Calculated properties

Ge$_{2}$HfO$_{8}$Si (Pm, monoclinic), +1.6% equibiaxial strain in (001) by PBEsol → atomic volume 9.9 Å³/atom
Co2Ni6Si3Ge (P3m1), at 5 GPa by PBEsol → a 3.862 Å, lattice constant c 9.770 Å, volumetric mass density 8.249 g/cm^3, average nearest-neighbor distance 2.294 Å, minimum first-shell coordination distance d$_{min}$ of Si 2.232 Å, longest Si–X distance (X = first-shell neighbor) 2.570 Å
AsCaITi (Pmm2, orthorhombic) by PET-OMat-S (machine-learned potential) (remark: doubtful: it relaxed to a cell whose proportions differ from the given one's by over 8%) → wavenumber of the lowest-lying optical phonon at the Brillouin zone centre (negative if imaginary) 41.64 cm⁻¹
CdGaInO$_{4}$ (R3m, rhombohedral) by PBEsol → electron effective mass m* 0.15 mₑ